Calculated properties

According to r²SCAN, YFe4In [F-43m] has a N_4d(E_F) of Y in states/(eV·Y atom) of 0.29, a N_3d(E_F) of Fe in states/(eV·Fe atom) of 0.42, a N_5s(E_F) of In in states/(eV·In atom) of 0.013 and a N_5p(E_F) of In in states/(eV·In atom) of 0.40.
At the r2SCAN+rVV10 level, Ba7SbS5 [Cmcm, no. 63] shows a N_5d(E_F) of Ba in states/(eV·Ba atom) of 0.28, a N_5s(E_F) of Sb in states/(eV·Sb atom) of 0.005, a N_5p(E_F) of Sb in states/(eV·Sb atom) of 0.048 and a N_3p(E_F) of S in states/(eV·S atom) of 0.012.
According to r2SCAN+rVV10, Ba2AgZrTe5 [Cmc2_1, no. 36] has a N_4d(E_F) of Ag in states/(eV·Ag atom) of 0.23, a N_5d(E_F) of Ba in states/(eV·Ba atom) of 0.073, a N_4d(E_F) of Zr in states/(eV·Zr atom) of 0.27, a N_5s(E_F) of Te in states/(eV·Te atom) of 0.005 and a N_5p(E_F) of Te in states/(eV·Te atom) of 0.59.
At the r²SCAN level, V3Fe [P4/mmm] shows a N_3d(E_F) of V in states/(eV·V atom) of 0.65 and a N_3d(E_F) of Fe in states/(eV·Fe atom) of 0.37.
According to r²SCAN, Au2NbAl [P4/mmm, no. 123] has a N_5d(E_F) of Au in states/(eV·Au atom) of 0.13, a N_4d(E_F) of Nb in states/(eV·Nb atom) of 1.27 and a N_3p(E_F) of Al in states/(eV·Al atom) of 0.26.
According to r²SCAN, Nb6Zn7 [R-3m] has a N_4d(E_F) of Nb in states/(eV·Nb atom) of 0.59 and a N_3d(E_F) of Zn in states/(eV·Zn atom) of 0.014.
According to r²SCAN, Y4RuIr [C2/c] has a N_4d(E_F) of Y in states/(eV·Y atom) of 0.66, a N_4d(E_F) of Ru in states/(eV·Ru atom) of 0.21 and a N_5d(E_F) of Ir in states/(eV·Ir atom) of 0.18.
According to r²SCAN, PtAu2Sn2Sb2 [C2/m] has a N_5d(E_F) of Pt in states/(eV·Pt atom) of 0.27, a N_5d(E_F) of Au in states/(eV·Au atom) of 0.11, a N_5s(E_F) of Sn in states/(eV·Sn atom) of 0.086, a N_5p(E_F) of Sn in states/(eV·Sn atom) of 0.49, a N_5s(E_F) of Sb in states/(eV·Sb atom) of 0.078 and a N_5p(E_F) of Sb in states/(eV·Sb atom) of 0.50.
At the r²SCAN level, Zr3TiTe4 [Pmn2_1, no. 31] shows a N_4d(E_F) of Zr in states/(eV·Zr atom) of 0.50, a N_3d(E_F) of Ti in states/(eV·Ti atom) of 0.56, a N_5s(E_F) of Te in states/(eV·Te atom) of 0.005 and a N_5p(E_F) of Te in states/(eV·Te atom) of 0.046.
According to r²SCAN, BaPd3Al2 [P6/mmm, no. 191] has a N_5d(E_F) of Ba in states/(eV·Ba atom) of 0.36, a N_4d(E_F) of Pd in states/(eV·Pd atom) of 0.12 and a N_3p(E_F) of Al in states/(eV·Al atom) of 0.28.
According to r²SCAN, Sc3Ga2 [P4/mbm] has a N_3d(E_F) of Sc in states/(eV·Sc atom) of 0.83, a N_4s(E_F) of Ga in states/(eV·Ga atom) of 0.005 and a N_4p(E_F) of Ga in states/(eV·Ga atom) of 0.29.
At the r²SCAN level, MnCmOTe2 [C2/m, no. 12] shows a N_3d(E_F) of Mn in states/(eV·Mn atom) of 0.19, a N_6d(E_F) of curium in states/(eV·Cm atom) of 0.046, a N_5f(E_F) of curium in states/(eV·Cm atom) of 0.022, a N_2p(E_F) of O in states/(eV·O atom) of 0.025, a N_5s(E_F) of Te in states/(eV·Te atom) of 0.011 and a N_5p(E_F) of Te in states/(eV·Te atom) of 0.38.